DFT results

* CaO (Fm-3m), (110) surface, 15.2 Å slab, relaxed in the 1×1 cell, cut between atomic planes 1.69 Å apart, with Ca and O outermost on both sides, for the Ca atom 1.52 Å below the outermost atom: r²SCAN vertical shift from the bulk lattice site (positive towards the vacuum) 0.05 angstrom, lateral displacement relative to the bulk-terminated position 0.00 angstrom, partial charge from Bader analysis 1.50 e, minimum Ca-O distance 2.256 angstrom
* IrSi (Pnma), Y migration by the vacancy mechanism, on Ir's site, paired with a vacancy of Ir, axes b < a < c: RPBE on r2SCAN geometries (remark: not checked against measurements; the whole cell distorts, so it may depend on the cell's size; an upper bound; activation energies built on it missed their lab check) migration energy along [010] 2.22 eV, upper bound on Em for in-plane migration in (001) 2.90 eV, upper bound on the 3D migration barrier 3.09 eV
* (10-10) face of α-quartz SiO2 carrying 7.6 vicinal silanol groups per nm², etch step (*O)3Si(OH) + HF(g) + HF(g) → (*O)2SiF(OH) + *OH + HF(g) (HF breaking the Si-O back bond, with a second HF as the proton's relay), simulation box with 1.31 nm² in-plane area: HSE06-D3(BJ)//r2SCAN+rVV10 with a ωB97M-V cluster correction (remark: not checked against measurements) co-adsorption energy of the two reactant molecules (negative if bound) -1.10 eV, ΣE(isolated products) − ΣE(isolated reactants) 1.51 eV, energy of the adsorbed products relative to the separated reactants 0.80 eV
* ditungsten carbide (P-31m, trigonal), Ta_i diffusion: r²SCAN QTAIM charge of Ta in the ground-state configuration 1.44 e, magnetic moment of the tantalum atom in the minimum-energy configuration 0 μB, relaxation volume in the lowest-energy state 18.7 Å³, shortest Ta-C distance in the lowest-energy state 2.15 angstrom, shortest Ta-W distance in the lowest-energy state 2.77 angstrom
* W(110), with half a layer of O in threefold hollows (2×1), C atom (in C6H18N3Ti; bonded to 3 H and N; one of 6 alike) of the adsorbed product of the step Ti(NMe2)4 → Ti(NMe2)3* + NMe2*, coverage 0.88 per nm²: PBEsol ΔSCF on r2SCAN+rVV10 geometries (remark: not checked against measurements; the product may have lower forms) core-level C 1s binding-energy shift (relative to C bonded to 3 H and N in gaseous Ti(NMe2)4, a mean over 8 such atoms, after adding the adsorbate-free surface's work function) -0.51 eV
* H interstitial in amorphous In-Ga-Mg-O (In:Ga:Mg = 1:1:1): DD-PBE0 (remark: a learned potential made the glass; not checked against measurements; some of its traps are shallow in r2SCAN, and may ionise in a larger cell) site-to-site standard deviation of the +1/-1 thermodynamic transition level 0.19 eV, standard deviation among sites of the charge-state transition level (+1/-1), after any energetically downhill hop in either charge state 0.17 eV
* hydroxylated α-Al2O3(0001) with 15.3 bridging OH per nm², reaction O-TaCl4* + H2O → O-TaCl3(OH)* + HCl (co-reactant's ligand exchange; following O-H* + TaCl5 → O-TaCl4* + HCl; the grafted Ta is bonded to one O and two OH of the surface), simulation box cross-sectional area: 1.37 nm2: r2SCAN+rVV10 highest occupied orbital energy E_HOMO of the reacted slab (vacuum level at zero, any gaseous product desorbed) -7.02 eV, slab LUMO energy relative to vacuum after the reaction step (any gaseous product removed) -3.35 eV, Δμ⊥ per cell after the step vs. the surface before it (positive outward, any gas product removed) 0.14 e Å
* Ge(100)(2×1) with 0.5 ML OH and 0.5 ML H paired on each dimer, with OH confined to one side of the row, surface Ge atom (bonded to H and 2 Ge, and to C of the adsorbate; 1.5 Å below the adsorbate-free surface's top heavy atom) beside reacted C2H4 (inserted into a surface Ge-Ge bond), θ = 0.78 nm⁻²: r2SCAN+rVV10 (remark: other products may be lower) r(Ge-H) 1.54 angstrom, d_min(Ge–Ge) 2.43 angstrom, d_max(Ge–Ge) 2.45 angstrom, d(Ge–C_ads) 1.99 angstrom